Computed values

| Formula | Case | Theory | Remark | Saddle-point energy relative to the unreconstructed defect (across [001]) [eV] |
|---|---|---|---|---|
| the Si vacancy on Pd-terminated Fe2P-type Pd2Si(11-20) | ideal cut, lowest-energy termination | RPBE | the same calculation in r2SCAN missed its lab check on pure metals' adatoms; its lowest form is Pd vacancy plus Pd on Si's site; a lower path may exist; this ideal face wouldn't be stable in equilibrium; the crystal distorts easily, so it may depend on the cell | 0.99 |